DFT results

Q: What does r2SCAN meta-GGA give for a V_N–2H complex near the Al$_{2}$SiO$_{5}$/GaN(0001) interface (d = 1.5 Å into GaN, interface 1: Ga-polar GaN(0001)/Al$_{2}$SiO$_{5}$) (remark: one site in one model; the defect moves or rebonds away from this site; this method missed its lab check)?
A: The oxygen-hydrogen bond length, charge state +3 is 0.993 angstrom, the harmonic O–H stretching wavenumber in charge state +3 is 3245 cm⁻¹, the O-H stretch wavenumber with anharmonic correction, charge +3 is 2938 cm⁻¹, the harmonic vibrational frequency of the O-D stretch, charge +3 is 2363 cm⁻¹ and the anharmonic O–D stretching-mode wavenumber (q = +3) is 2202 cm⁻¹.

Q: What does r2SCAN meta-GGA give for an O vacancy with added H and F near the interface of amorphous Al2O3 on β-Ga2O3(-201) (in the amorphous Al$_{2}$O$_{3}$, 1.1 Å away from interface 1) (remark: one site in one model; its depth differs with its charge; this method missed its lab check)?
A: The oxygen-hydrogen bond length, charge state +2 is 0.974 angstrom, the harmonic O–H stretching wavenumber in charge state +2 is 3586 cm⁻¹, the O-H stretch wavenumber with anharmonic correction, charge +2 is 3393 cm⁻¹, the harmonic vibrational frequency of the O-D stretch, charge +2 is 2610 cm⁻¹ and the anharmonic O–D stretching-mode wavenumber (q = +2) is 2508 cm⁻¹.

Task: estimate the r2SCAN meta-GGA result for carbon on the oxygen site with added hydrogen near the interface of a-HfO$_{2}$ on a-In$_{3}$GaZn$_{2}$O$_{8}$ (in the amorphous In$_{3}$GaZn$_{2}$O$_{8}$, 2.5 Å away from interface 1) (remark: one site in one model; the passivant doesn't stay bonded at the defect; its depth differs with its charge; this method missed its lab check).
Answer: oxygen-hydrogen bond length, charge state +7 0.974 angstrom, harmonic O–H stretching wavenumber in charge state +7 3606 cm⁻¹, O-H stretch wavenumber with anharmonic correction, charge +7 3407 cm⁻¹, harmonic vibrational frequency of the O-D stretch, charge +7 2625 cm⁻¹ and anharmonic O–D stretching-mode wavenumber (q = +7) 2520 cm⁻¹

Task: estimate the r2SCAN meta-GGA result for a regular Si-Si bond with added H and OH near the interface of SiO2 on Si0.5Ge0.5(001) strained to Si (1.6 Å into the Si0.5Ge0.5 from interface 1) (remark: one site in one model; its depth differs with its charge; this method missed its lab check).
Answer: oxygen-hydrogen bond length, charge state 0 0.972 angstrom, harmonic O–H stretching wavenumber in charge state 0 3517 cm⁻¹, O-H stretch wavenumber with anharmonic correction, charge 0 3246 cm⁻¹, harmonic vibrational frequency of the O-D stretch, charge 0 2560 cm⁻¹ and anharmonic O–D stretching-mode wavenumber (q = 0) 2417 cm⁻¹

Q: What does r2SCAN meta-GGA give for H interstitial in 1:1:1 (In:Ga:Mg) amorphous In-Ga-Mg oxide (charge 0, H bonded to an O whose neighbours are Mg at 2.15 Å, In at 2.26 Å, In at 2.57 Å, next O at 2.32 Å from the H) (remark: a learned potential made the glass)?
A: The oxygen–hydrogen bond length is 0.973 angstrom and the Bader charge on H is 0.48 e.

Q: What does r2SCAN meta-GGA give for V_Al with 2 added H near the a-Al$_{2}$O$_{3}$/a-InGaZnO$_{4}$ interface (in the amorphous Al$_{2}$O$_{3}$, 1.8 Å away from interface 1) (remark: one site in one model; this method missed its lab check)?
A: The oxygen-hydrogen bond length, charge state -1 is 0.987 angstrom, the harmonic O–H stretching wavenumber in charge state -1 is 3321 cm⁻¹, the O-H stretch wavenumber with anharmonic correction, charge -1 is 3041 cm⁻¹, the harmonic vibrational frequency of the O-D stretch, charge -1 is 2418 cm⁻¹ and the anharmonic O–D stretching-mode wavenumber (q = -1) is 2270 cm⁻¹.